ordered Ta$_{0.5}$Nb$_{0.5}$As [Pc, monoclinic] / LAK / ΔE$_{f}$: -0.61 eV/atom
LaAgSbF [P4/nmm, tetragonal] / GGA-PBEsol / D(E) averaged from about 0.2 eV below to about 0.2 eV above E$_{F}$: 0.037 states/eV per atom
Ru$_{2}$IrO$_{6}$ [P-3m1, trigonal], +1.6% (0001) biaxial strain / HSE / calculated band gap: 0.00 eV
Cs$_{4}$Ag$_{2}$AsSb [Amm2, orthorhombic] / PET-OMat-S (machine-learned potential) / average volume per atom: 41.4 Å³/atom
In$_{3}$Al$_{2}$Sb$_{3}$As$_{2}$ [Cm, monoclinic], +1% (001) biaxial strain / optB88-vdW (remark: doubtful: the gap is so narrow that the bands may be crossed or inverted) / calculated direct band gap: 0.056 eV
Cs2GeCl5Br [I4mm] / LDA (remark: doubtful) / m$_{h}$* (harmonic average over directions): 1.440 m0
Ag$_{5}$Al$_{2}$ [I4/mmm, tetragonal] / GGA-PBEsol / compression modulus: 117 GPa
IrSi4O10 [P4/ncc], on the lattice of CoSi4O10 / BEEF-vdW / net spin moment: 0.20 μB per atom
Cr$_{4}$SiN$_{3}$ [P6$_{3}$/mmc, hexagonal] / PBEsol+DMFT (remark: not the ground state) / largest local d moment surviving at long times in the paramagnet: 2.753 μ_B / maximum instantaneous local moment of a d shell: 3.020 μ_B
MgPb$_{4}$S$_{2}$Se$_{3}$ [R3m, rhombohedral] / GW (G₀W₀@r2SCAN) / calculated band gap: 1.36 eV
AgPbSeF [P4/nmm, tetragonal] / GGA-PBEsol / compression modulus: 67 GPa
Pb$_{3}$HgTe$_{4}$ [P1, triclinic] / PET-OMAD-S (machine-learned potential) / average volume per atom: 32.7 Å³/atom
thortveitite-type Sc2Ge2O7 [C2/m], at 6 GPa / LDA / average volume per atom: 11.7 Å³/atom
Ru2PtNiAl4 [P4mm] / optB88-vdW / ΔE$_{f}$: -0.76 eV/atom
La$_{2}$SiO$_{5}$ [C2/c, monoclinic], (001)-plane biaxial strain: +3%, cell clamped out of plane / PET-OMat-S (machine-learned potential) / strain-induced change in total energy: 18.94 meV per atom / mean biaxial stress (tension positive): 5.826 GPa
Cr$_{3}$Se$_{4}$ [P-1, triclinic], +1.5% (001) biaxial strain / GGA-PBEsol / average volume per atom: 18.1 Å³/atom
AgGe$_{2}$Te$_{3}$ [C2/m, monoclinic], C2/m site ordering / GGA-PBEsol / average volume per atom: 24.5 Å³/atom
Sr$_{2}$ZrBiO$_{6}$ [P2$_{1}$/c, monoclinic], uniaxially strained by +1.5% along [010], zero transverse strain / r²SCAN / mean distance to the closest neighbouring atom: 2.203 angstrom / shortest Sr–neighbor distance in the first coordination shell: 2.520 angstrom / longest Sr bond length in the first coordination shell: 2.985 angstrom
MnSb$_{4}$Se$_{7}$ [C2/m, monoclinic], 120° spiral magnetic order / r²SCAN / calculated band gap: 0.50 eV
W3MoSe4Te4 [Pm] / r2SCAN+D3(BJ) / D(E) averaged from about 0.4 eV below to about 0.4 eV above E$_{F}$: 0.242 states/eV per atom
LaRhGa$_{4}$Si$_{2}$ [P4/mmm, tetragonal], same cell size and shape as LaRhAl$_{4}$Si$_{2}$ / HSE / calculated band gap: 0.00 eV
ScAl3N4 [R3m] / AK13 (remark: doubtful) / m$_{h}$* (harmonic average over directions): 1.215 m0
ZrTiPt2Si2 [P-4m2] / N12 / ΔE$_{f}$: -0.93 eV/atom
Ru2Ir2Co [R3m] / MACE-MPA-0 (machine-learned potential) (remark: without LO-TO splitting) / highest Γ-point phonon frequency: 216 cm⁻¹